Calculated properties

aqueous-phase [Pd(CH₂N₅)(CH₃N₅)(OH)(H₂O)] (square planar, singlet, ligand bound by 2 ring N, protonated at ring N; ligand, in any protonation state: 5-aminotetrazolate) was studied in ωB97M-V/SMD//B3LYP-D4 with no outer waters, where its intrinsic atomic orbital partial charge on palladium equals 0.92 e, its sum of IAO partial charges over the atoms of the CH₃N₅ ligand equals 0.19 e, its sum of IAO partial charges over the atoms of the CH₂N₅ ligand equals -0.64 e, its IAO fragment charge of the hydroxido ligand equals -0.58 e, its aqua ligand charge (IAO) equals 0.11 e and its net atomic charge of the most positive H from IAO population analysis equals 0.437 e.